AuH2LiO2 in Pccm, orthorhombic / r²SCAN+D4 / magnetic moment per atom: 0.0 μB per atom
calcium phosphide (CaP4) in P21/c, monoclinic / r2SCAN meta-GGA / ΔH_f: -0.6 eV atom⁻¹
sodium aluminum arsenide (Na3AlAs2) in Ibam, orthorhombic / r²SCAN+rVV10 / static relative permittivity: 14
zinc platinum oxide (Zn2Pt3O8) in C2/m, monoclinic / r2SCAN meta-GGA / ΔH_f: -0.9 eV atom⁻¹
Ba2HgCd2Bi3 intermetallic in Cmcm, orthorhombic / r²SCAN+rVV10 / spin polarization of the current (negative for minority spin): 0.0 % / ω_p,max/ω_p,mid: 1.2
Cd2Ge3O8 in C2/m, monoclinic / DD-r²SCANH with spin-orbit coupling / smallest vertical gap relative to the band gap E_g, both from DD-r2SCANH: 0.09 eV
bismuth niobate (BiNbO4) in C2/c, monoclinic / r²SCAN+D4 / ρ: 7.75 g cm⁻³ / E_compound − E_competing phases: 14 meV atom⁻¹ [measured: BiNbO4 (phase not stated): density 7.297 g/cm³ (from XRD lattice parameters)]
lead(II) oxide (PbO) in P21/c, monoclinic / DD-r²SCANH with spin-orbit coupling / theoretical electronic band gap: 3.1 eV [measured: PbO (phase not stated): band gap 2.8 eV]